Compound & Space group & System & Method & Result \\
\hline
Ti3RhCo4Ir4 & P2/m & - & r2SCAN+rVV10 & computed band gap 0.0 eV \\
Nb4CuTe8 & F-43m & - & DFT-HSE06 & formation energy -0.5 eV per atom \\
Ga$_{2}$Ge$_{2}$Te$_{5}$ & #164 & +0.5% biaxial strain in the (0001) plane & r2SCAN+rVV10 & strain normal to the (0001) plane -0.438 % \\
CN$_{4}$Ta$_{3}$Zr$_{2}$ & #156 & - & DFT-PBEsol & computed band gap 0.0 eV \\